Simulation summary

At the r²SCAN level, the V_Mo–Ar complex in trimolybdenum silicide in Pm3̄n (Ar next to 10 Mo and 4 Si) shows an Ar vibrational energy ħω (lowest of three modes, frozen host lattice) of 26 meV, an Ar LVM energy (middle of 3 modes, fixed host) of 26 meV and a highest of the three localised-mode energies of argon (frozen host) of 42 meV.
At the r²SCAN level, the V_O–Ar complex in ruthenium(IV) oxide in P4₂/mnm (Ar next to 3 Ru and 9 O) (remark: run without spin, though r2SCAN would give the crystal moments) shows an Ar vibrational energy ħω (lowest of three modes, frozen host lattice) of 14 meV, an Ar LVM energy (middle of 3 modes, fixed host) of 41 meV and a highest of the three localised-mode energies of argon (frozen host) of 52 meV.